First-principles data

At the DFT-HSE06 level, Y3AlC3 in Pnma, orthorhombic shows a calculated lowest direct bandgap of 0.56 eV and a calculated electronic band gap Eg with SOC included of 0.53 eV.